Calculated properties

According to PBEsol ΔSCF on r2SCAN+rVV10 geometries, a surface Hf atom (bonded to 6 O; 1.5 Å below the adsorbate-free surface's top heavy atom) beside the adsorbed product of the step O-H* + (O)2HfCl2* → (O)3HfCl* + HCl (earlier: HfCl4 binds at O-H and loses Cl as HCl, then the grafted group loses Cl as HCl to another O-H) on hydroxylated monoclinic HfO2(001), with 7.6 bridging OH per nm² (coverage 0.95 per nm²) (remark: its lab check passed, but had no case like this; the product may have lower forms; less sure for a transition metal in a compound) has a core-level Hf 4f7/2 binding-energy shift (relative to the substrate's own line) of -0.22 eV.